Compound & Symmetry & Case & observed & Method & Remark & Result \\
\hline
Li2ZnGeO4 & C2/m & - & - & DFT (PBEsol) & - & volume 8.9 Å³/atom \\
Si2GeSn & R3m & Sb incorporated on the Sn sublattice, 1 in 7 & - & DFT (PBEsol) & - & substitution energy 0.49 eV \\
Tl3Ga3Se5Te & Cm & - & - & PBE+D4 & doubtful: the gap is so narrow that the bands may be crossed or inverted & calculated band gap 0.04 eV \\
BaTe2O6 & Cmcm & - & - & r2SCAN meta-GGA & - & mean electronic relative permittivity 4.156; long-wavelength refractive index (mean over directions) 2.039 \\
Ga2Al2P3As(010) surface & Cm & 5.9 Å film & - & WC & doubtful: it includes the strain energy of another functional's geometry & surface energy 0.87 J/m2 \\
Fe3Ni2 intermetallic & C2/m & - & - & DFT-LDA & doubtful: it includes the strain energy of another functional's geometry & formation energy 0.09 eV/atom \\
Hg5STe4 & Imm2 & (100) surface, 9.1 Å film & - & DFT (PBEsol) & - & surface energy 0.16 J/m2 \\
CoPd intermetallic & P-6m2 & - & CoPd (phase not stated): saturation moment per atom = 1.16 μB & DFT (PBEsol) & - & magnetic moment 1.12 μB/atom \\